Calculated properties

Task: estimate the r²SCAN+U result for MgCoFe4O8 (R3m, no. 160).
Answer: volumetric mass density 4.85 g/cm³ and signed distance to the hull of all other phases (positive above) 11 meV atom⁻¹

Task: estimate the r2SCAN result for Sr2NI (R-3m, no. 166).
Answer: volumetric mass density 4.86 g/cm³, signed distance to the hull of all other phases (positive above) -68 meV atom⁻¹ and cohesive energy of the solid 3.71 eV atom⁻¹

Q: What does r2SCAN give for MnRuP (P-62m, no. 189)?
A: The volumetric mass density is 7.75 g/cm³, the cohesive energy of the solid is 4.97 eV atom⁻¹ and the electronic density of states at the Fermi level N(EF) is 0.27 per eV per atom.

Task: estimate the r2SCAN result for PbYbS2 (R-3m, no. 166).
Answer: volumetric mass density 7.55 g/cm³, signed distance to the hull of all other phases (positive above) 30 meV atom⁻¹ and cohesive energy of the solid 4.22 eV atom⁻¹

Q: What does r2SCAN give for BaGaH5 (Pmn21, no. 31)?
A: The volumetric mass density is 3.59 g/cm³, the signed distance to the hull of all other phases (positive above) is -4 meV atom⁻¹ and the cohesive energy of the solid is 2.70 eV atom⁻¹.

Task: estimate the r2SCAN result for Hg2SO4 (P2/c, no. 13).
Answer: volumetric mass density 6.98 g/cm³, signed distance to the hull of all other phases (positive above) -78 meV atom⁻¹ and cohesive energy of the solid 3.23 eV atom⁻¹

Task: estimate the r²SCAN+rVV10 result for KSbP2S6 (P21, no. 4).
Answer: volumetric mass density 2.82 g/cm³, signed distance to the hull of all other phases (positive above) -37 meV atom⁻¹ and cohesive energy of the solid 3.51 eV atom⁻¹

Q: What does r²SCAN+rVV10 give for LiBi3O4I2 (Amm2, no. 38)?
A: The volumetric mass density is 7.68 g/cm³, the signed distance to the hull of all other phases (positive above) is -39 meV atom⁻¹ and the cohesive energy of the solid is 3.69 eV atom⁻¹.

Task: estimate the r2SCAN result for Sr3Au8Sn3 (C2/m).
Answer: volumetric mass density 11.02 g/cm³, cohesive energy of the solid 3.63 eV atom⁻¹ and electronic density of states at the Fermi level N(EF) 0.35 per eV per atom

Task: estimate the r²SCAN+rVV10 result for Sr3CaSiI4 (C2/m, no. 12).
Answer: volumetric mass density 3.94 g/cm³, signed distance to the hull of all other phases (positive above) 40 meV atom⁻¹ and cohesive energy of the solid 3.53 eV atom⁻¹

Q: What does r²SCAN+U give for Co2CrTaO6 (R3, no. 146)?
A: The volumetric mass density is 7.06 g/cm³ and the signed distance to the hull of all other phases (positive above) is 42 meV atom⁻¹.

Task: estimate the r2SCAN result for CsLiCrO4 (I-4, no. 82).
Answer: volumetric mass density 3.29 g/cm³, signed distance to the hull of all other phases (positive above) 82 meV atom⁻¹ and cohesive energy of the solid 4.53 eV atom⁻¹

Task: estimate the r²SCAN+rVV10 result for NaTlCa2S4 (Cmmm).
Answer: volumetric mass density 4.03 g/cm³, signed distance to the hull of all other phases (positive above) 17 meV atom⁻¹ and cohesive energy of the solid 4.10 eV atom⁻¹

Q: What does r2SCAN give for CaZn2 (Imma, no. 74)?
A: The volumetric mass density is 4.59 g/cm³, the cohesive energy of the solid is 1.99 eV atom⁻¹ and the electronic density of states at the Fermi level N(EF) is 0.465 per eV per atom.

Task: estimate the r²SCAN+U result for Fe2F5·2H2O (Imma, no. 74).
Answer: volumetric mass density 2.99 g/cm³ and signed distance to the hull of all other phases (positive above) 1 meV atom⁻¹
In experiments on it, the density is 2.94 g/cm³ (single crystal, measured density).

Q: What does rev-vdW-DF2 give for Sn3Ge2As2Te5 (Cm)?
A: The volumetric mass density is 6.14 g/cm³.